Calculated properties

Al2Si2O7 (C2/c), neutral vacancy on the O sublattice by r²SCAN with the RPA's correction -> RPA-corrected E_f(V_O) 5.97 eV
wolframite-type scandium orthotantalate (P2/c), neutral vacancy on the O sublattice by r²SCAN with the RPA's correction -> RPA-corrected E_f(V_O) 6.67 eV